First-principles data

a neutral N atom interacting with a neutral Kr atom in vacuum (lowest electronic state found, relative to the separated-atom limit) was studied in scalar-relativistic CCSD(T) (remark: not checked against measurements), where its interaction energy (1 Å apart) equals 45.66 eV, its interaction energy (1.1 Å apart) equals 28.04 eV, its interaction energy (1.2 Å apart) equals 17.58 eV, its interaction energy (1.3 Å apart) equals 11.39 eV, its interaction energy (1.4 Å apart) equals 7.727 eV and its interaction energy (1.5 Å apart) equals 5.561 eV.
an isolated pair of neutral H and Hg atoms (lowest electronic state found, relative to the separate atoms) was studied in scalar-relativistic CCSD(T) (remark: not checked against measurements), where its interaction energy (1.3 Å apart) equals 1.344 eV, its interaction energy (1.4 Å apart) equals 0.443 eV, its interaction energy (1.5 Å apart) equals -0.058 eV and its interaction energy (1.6 Å apart) equals -0.306 eV.
an isolated pair of neutral Al and Zn atoms (lowest electronic state found, relative to the separate atoms) was studied in scalar-relativistic CCSD(T) (remark: not checked against measurements), where its interaction energy (1.8 Å apart) equals 2.891 eV, its interaction energy (2 Å apart) equals 1.113 eV, its interaction energy (2.2 Å apart) equals 0.263 eV and its interaction energy (2.4 Å apart) equals -0.099 eV.
Within scalar-relativistic PBE0, a neutral Ba atom interacting with a neutral Os atom in vacuum (lowest electronic state found, relative to the separated-atom limit) (remark: not checked against measurements) is found to have an interaction energy (0.9 Å apart) of 519.7 eV, an interaction energy (1 Å apart) of 324.9 eV and an interaction energy (1.1 Å apart) of 203.2 eV.